Computed values

tetragonal F1 Ga1 O1 (P4_12_12) | G₀W₀@r²SCAN | calculated direct–fundamental quasiparticle gap difference (G₀W₀, electron–hole interaction neglected): 0.00 eV